Calculated properties

Sb2STe2 [R-3m]
functional: r2SCAN+D3(BJ)
remark: doubtful: the gap is so narrow that the bands may be inverted
hole effective mass (harmonic mean over directions): 0.104 m₀

Ti3Ru4Al [I4/mmm], (100) facet, 10.7 Å thick film
functional: DFT (PBEsol)
surface energy: 2.81 J/m^2

Au3Cu [Pm-3m], Ta substituting for Au, 1/24 substitution
functional: r2SCAN+D3(BJ)-ATM
ΔE_sub: 0.62 eV

Sc8Si3Te4Se [R-3m], Mo substituting for Sc (next to 3 Si and 3 Te), 1/16 substitution
functional: rev-vdW-DF2
D(E) averaged from about 0.4 eV below to about 0.4 eV above E_F: 0.428 states/eV per atom

tetragonal KNbO3, Ca substituting for K, 25% Ca doping
functional: HLE17
remark: doubtful: the moment doesn't fit the electron count, so bands are partly filled on this k-mesh
total magnetic moment per cell: 0.625 Bohr magnetons
largest atomic spin magnetic moment: 0.153 Bohr magnetons

Rb2Li2ZnCdSe4 [C222]
functional: DFT (PBEsol)
crystallographic density D_x: 4.523 g/cm^3
mean NN distance: 2.736 Å
unit-cell parameter a: 5.952 Å
b-axis length: 14.07 Å
length of lattice vector c: 5.947 Å
mean bond length at the Zn site for 4-fold coordination: 2.491 Å

HfNiAuAl [P-3m1], (10-10) facet, 3.7 Å thick film
functional: DFT (PBEsol)
workfunction: 4.01 eV

Ru2Ni3Al5 [Cmmm]
functional: MACE-MPA-0 (machine-learned potential)
G_VRH: 90.53 GPa
VRH-averaged elastic modulus E: 233.2 GPa
ν (Hill average): 0.288
longitudinal sound velocity v_l (polycrystalline): 6.726 km/s
polycrystalline shear wave velocity: 3.671 km/s
Debye temperature from elastic constants: 522.7 K

ScTiNi [P-62m]
functional: r2SCAN meta-GGA
D(E) averaged from about 0.2 eV below to about 0.2 eV above E_F: 0.620 states/eV per atom

Au8Cu4Bi [C2/m]
functional: HSE06 hybrid DFT
D(E) averaged from about 0.4 eV below to about 0.4 eV above E_F: 0.285 states/eV per atom

Pd4Mg3Al [Im-3m]
functional: PET-OMAD-S (machine-learned potential)
maximum zone-centre phonon frequency ω_max of the modelled cell: 309.7 cm^-1
ΔH_mix relative to PdAl (Pm-3m) and PdMg (Pm-3m): -12.47 meV atom⁻¹

Hf5MoRu4 [P4/mmm], (101) facet, 6.3 Å thick film
functional: r2SCAN+SOC
D(E) averaged from about 0.2 eV below to about 0.2 eV above E_F: 0.622 states/eV per atom